r2SCAN run on MgNi26Pd2In8Ga3N8 [No. 6] finished: formation energy = -0.16 eV/atom
r2SCAN run on Ti2CuAg [No. 129] finished: bulk modulus = 125 GPa
r2SCAN run on CoPtP [No. 31], elements: metals finished: energy of the cheapest swap of two unlike atoms = 1.05 eV
r2SCAN run on WNi5Cu3 [Amm2] (remark: the magnetic order is undecided) finished: magnetic moment = 0.06 μB/atom
the study of a defect (r²SCAN+rVV10, against HSE06's band edges) run on AlSbSi2As8Te6 [R3], interstitial H finished: defect's formation energy in mid-gap, under the growth that favours it = 1.53 eV
r²SCAN+rVV10 run on CsTi28B32O8N8 [No. 187] finished: magnetic moment = 0.00 μB/atom
r2SCAN run on Ti2Nb3Ga3 [No. 193] finished: magnetic moment = 0.00 μB/atom
r2SCAN run on LaCo4AlO3N [No. 99], elements: metals (remark: another defect is cheaper) finished: energy of the cheapest swap of two unlike atoms = 3.04 eV
r²SCAN+rVV10 run on Sr3LaO4 [No. 123] finished: magnetic moment = 0.00 μB/atom
G₀W₀@r²SCAN, with the vacuum from r²SCAN run on CaAlGeN3 [No. 9], (010) facet finished: electron affinity by G0W0 at the most stable face = 1.02 eV, ionisation energy by G0W0 at the most stable face = 5.25 eV
the study of doping limits (r²SCAN+rVV10, against HSE06's band edges) run on Tl2YScTe4 [No. 166] finished: p-type doping limit above the valence-band top = -1.28 eV, n-type doping limit below the conduction-band bottom = 0.33 eV
r2SCAN run on Hf4PdAu [P4/mmm] finished: volume = 19.8 Å³/atom